Calculated properties

r2SCAN gives Ga_Hf point defect close to the interface of amorphous HfO$_{2}$ on amorphous InGaZn$_{4}$O$_{7}$ (distance to interface 2 = 2.1 Å, in a-HfO$_{2}$, O coordination number 8) (remark: one site in one model; shallow levels aren't counted) a stable charge state at the a-InGaZn$_{4}$O$_{7}$ VBM of 2 e and a defect charge state with the Fermi level at the conduction band edge of amorphous InGaZn$_{4}$O$_{7}$ of -1 e.
r2SCAN gives defect complex of N_O and H near the interface of amorphous Al$_{2}$O$_{3}$ on amorphous InGaZn$_{4}$O$_{7}$ (a-InGaZn$_{4}$O$_{7}$ side of interface 1, d = 6.4 Å) (remark: one site in one model; shallow levels aren't counted; includes a wider rearrangement of the stack; a more oxidized form may be more stable) a stable charge state at the a-InGaZn$_{4}$O$_{7}$ VBM of 6 e.